Q: What does mBEEF give for Co2Pt3 (1 1 0) (space group I4/mmm, tetragonal) (film thickness 7.6 Å)?
A: The density of states within about 0.2 eV of the Fermi level is 0.933 states/eV per atom, the spin polarisation near the Fermi level is -41.06 % and the largest spin moment on one atom is 2.171 μB.

Q: What does HSE06 give for Ca2Sc3InO8 (space group Cm, monoclinic)?
A: The volume is 12.0 Å³/atom.

Q: What does LDA give for PuGa6 (space group P4/nbm, tetragonal) (remark: not the ground state)?
A: The density of states within about 0.4 eV of the Fermi level is 1.178 states/eV per atom, the spin polarisation near the Fermi level is 74.97 % and the largest spin moment on one atom is 4.961 μB.

Task: estimate the GGA-PBEsol result for a neutral Au-on-Ge antisite defect (site 1 of 3) in Ca2AuCu3Ge4 (space group P-4m2, tetragonal) (30-atom simulation cell, with respect to the elemental phases).
Answer: formation energy 0.08 eV